First-principles data

At the PET-OMat-S (machine-learned potential) level, the (010) surface plane of ZnCu$_{2}$SiSSe$_{3}$ (Cm, #8) (7.7 Å thick film) shows a surface energy of 0.4 J/m².
At the mBEEF level, Mo$_{\mathrm{Ta}}$ in RhTa$_{2}$C (R$\bar{3}$m, #166) (1 out of 14) shows a density of states within about 0.4 eV of the Fermi level of 0.544 states/eV per atom.
At the DFT (PBEsol) level, Mn substituting for Sc in LaSc2In3 (P4/mmm) (1 in 8) shows a substitution energy of 1.6 eV.
At the HISS level, K2MnHgCl6 (P-1) (remark: not the ground state; doubtful) shows a hole mass (harmonic mean over directions) of 0.975 m_e.
At the HSE12 level, Fe$_{\mathrm{Ru}}$ in NiRu$_{2}$Ba$_{3}$O$_{9}$ (P$\bar{3}$m1, #164) (1 out of 4) (remark: not the ground state) shows a theoretical widest gap near the Fermi level of 0.684 eV, a theoretical gap between filled and empty levels of 0.684 eV, a net spin moment of the cell of 16 μB and a largest spin moment on one atom of 3.270 μB.
At the LDA+U level, Cr substituting for Co in UCoO4 (Imma) (1 in 4) shows a theoretical widest gap near the Fermi level of 0.240 eV and a theoretical gap between filled and empty levels of 0.240 eV.
At the vdW-DF3-opt2 level, the (11$\bar{2}$0) surface plane of Al$_{2}$Ta$_{3}$ZrC$_{2}$ (P3m1, #156) (7.8 Å thick film) shows a density of states within about 0.2 eV of the Fermi level of 0.602 states/eV per atom.
According to DFT (r2SCAN), the (100) surface of LaMnTiGe2 (I-4m2) (8.1 Å film) (remark: doubtful) has a density of states within about 0.2 eV of the Fermi level of 0.487 states/eV per atom, a spin polarisation near the Fermi level of -40.42 % and a largest spin moment on one atom of 3.547 μB.
According to HISS+SOC, the (110) surface plane of Au (gold) (C2/m, #12) (9.9 Å thick film) (remark: doubtful: it includes the strain energy of another functional's geometry) has a surface energy of 0.9 J/m². In experiments on Au (fcc, Fm-3m), the mean surface energy is 1.4 J/m².
At the MS-B86bl level, the (110) surface plane of Sr$_{2}$OTe (Cmcm, #63) (4.1 Å thick film) shows an electron affinity of 1.5 eV.
At the r²SCAN+rVV10 level, a neutral Ca-on-Lu antisite in CaLu2O4 (Fd-3m) (28-atom cell) shows a net spin moment of the cell of 1 μB and a largest spin moment on one atom of 0.086 μB.
According to DFT-LDA, the (100) surface plane of IrCs$_{2}$Cl$_{4}$Br$_{2}$ (I4/mmm, #139) (11.1 Å thick film) has a work function of 6.1 eV.